The reaction MeOH → OMe* + H* (dissociative adsorption) on adsorbate-free anatase TiO₂(101) (in-plane supercell area of 1.16 nm²) was studied in r2SCAN+rVV10, where its highest occupied level of the slab (before the step, relative to vacuum) equals -7.86 eV, its lowest unoccupied level of the slab (before the step, relative to vacuum) equals -4.97 eV and its change in the cell's outward dipole (at the transition state, from the surface before the step) equals 0.26 e Å.